{"compound": "AsGeSe", "space_group": "Pnna", "system": "P(i)", "method": "DD-RSH-CAM", "remark": "a lower state may be missing; the guest may have taken a host atom's site; a further charge may be stable; this method missed its lab check", "maximum stable charge state [e]": 3}
{"compound": "aqueous Si–Si oxidation with HO2⁻ as the oxidant at the SiH2-Si edge unit of a Si(100) cluster model (ten-atom Si cage, dangling bonds saturated with hydrogen)", "system": "multistep oxidation in 1 M etchant with 3 extra explicit solvent waters", "method": "ωB97M-V/SMD//B3LYP-D4", "remark": "this method missed its lab check; the change with temperature is unreliable", "largest free energy barrier at 80 °C measured from the reactants or any preceding minimum [kJ mol⁻¹]": 55.1, "log₁₀(k_TST/s⁻¹) per bond (80 °C, [etchant] = 1 M)": 4.7}
{"compound": "the gas-phase dissociation Zn(GeH3)Cl⁻ → Zn(GeH3)⁻ + Cl", "method": "ωB97M-V//ωB97X-D3(BJ)", "remark": "not checked against measurements", "dissociation energy at 0 K [eV]": 3.73}
{"compound": "sapphire (aluminum(III) oxide)", "system": "Vac(Al), charge +3, spin 2, about C1 symmetry, nucleus: O with 4 Al at 1.89 to 2.05 Å, 4.46 Å from the atom with the most spin", "method": "DFT-HSE06", "remark": "a lower, rearranged state exists; the state is in doubt; the ground state is unsure", "¹⁷O Fermi contact term [MHz]": -9.62, "b(¹⁷O) in A∥ = a + 2b [MHz]": -10.6, "oxygen-17 quadrupole coupling constant (QCC) [MHz]": -2.41, "η_EFG": 0.53, "local spin population from Voronoi analysis [electrons]": 0.248, "s-projected spin magnetization within the atom's PAW sphere [electrons]": 0.007}
{"compound": "alpha-cristobalite SiO2 (101) surface carrying 4.9 × 10¹⁴ single silanols/cm²", "system": "band of the O-H stretch of OH bonded to Si (2 modes per cell) at the reacting site before the step O-H* + InMe3 → O-InMe2* + CH4, 1.6 nm² surface cell", "method": "r2SCAN+rVV10", "mean bond distance of the stretching bonds [angstrom]": 0.964, "k∥ (Cartesian, interatomic, along the bond) [eV/Å²]": 48.9}
{"compound": "the gas-phase dissociative electron attachment e⁻ + GeCl(NMe2)2 → GeCl(NMe2)⁻ + NMe2", "method": "PBE0-D3(BJ)//ωB97X-D3(BJ)", "remark": "not checked against measurements", "0 K thermochemical threshold energy [eV]": 0.34}
{"compound": "aqueous [In(CH2N5)(CH3N5)(OH)(H2O)3]⁺ ion", "system": "octahedral, singlet, ligand bound by 2 ring N, protonated at ring N; ligand, in any protonation state: 5-aminotetrazolate", "method": "B3LYP-D4/C-PCM with no outer waters", "highest normal-mode frequency (harmonic) [cm⁻¹]": 3807}
{"compound": "Zr3Pd4 intermetallic", "space_group": "R-3", "system": "crystal structure from r2SCAN", "method": "LAK + Boltzmann transport with a constant mean free path", "remark": "not checked against measurements", "transverse orbital magnetoresistance Δρ/ρ at Bλ = 100 T nm (averaged over three axes) [%]": 2.9, "transverse orbital magnetoresistance Δρ/ρ at Bλ = 1000 T nm (averaged over three axes) [%]": 64, "longitudinal orbital magnetoresistance Δρ/ρ at Bℓ = 100 T nm, averaged over three axes [%]": 1.7, "longitudinal orbital magnetoresistance Δρ/ρ at Bℓ = 1000 T nm, averaged over three axes [%]": 32}